Simulation summary

Compound & Functional & Energy at the lower step edge relative to the terrace [eV] \\
\hline
single tantalum adatom at an A-type step, with its square microfacet, on Ru(0001) & RPBE & -1.131 \\